First-principles data

| compound | space group | system | method | remark | result |
|---|---|---|---|---|---|
| CaHP | Pnma, orthorhombic | - | r2SCAN meta-GGA | - | calculated band gap 1.0 eV |
| atokite (SnPd3) | - | (110)-plane biaxial strain: +3%, cell clamped out of plane | DFT (PBEsol) | - | lowest optical phonon at the zone centre (negative if imaginary) 89.66 cm⁻¹ |
| CuAg2SiSSe3 | Cm, monoclinic | - | r2SCAN meta-GGA | - | lowest optical phonon at the zone centre (negative if imaginary) 42.31 cm⁻¹ |
| MgCaTe2 | P4/mmm, tetragonal | - | HSE06 hybrid DFT | doubtful: it includes the strain energy of another functional's geometry | energy of mixing from CaTe and MgTe in the Fm-3m structure 55.98 meV/atom |